Simulation summary

Formula & Space group & Method & Theoretical G0W0 band gap [eV] \\
\hline
CdBi9Ca4SbO30 & P3, trigonal & G0W0 from r2SCAN & 2.71 \\
Ba2AlTaO6 & Fm-3m & G0W0 from r2SCAN & 5.74 \\
Zn10CdMg9O20 & Pm, monoclinic & G0W0 from r2SCAN & 4.18 \\
SnZnLiSbO6 & R3, rhombohedral & G0W0 from r2SCAN & 4.49 \\